keatite (silicon(IV) oxide) | r2SCAN+rVV10 | magnetic moment 0.00 μ_B/atom
Fe5Ni3 (space group P4/mmm) | r2SCAN | magnetic moment 2.01 μ_B/atom [experiment: Fe0.625Ni0.375 (alloy): saturation moment per atom 1.914 μB (2 K, mean moment, mainly fcc)]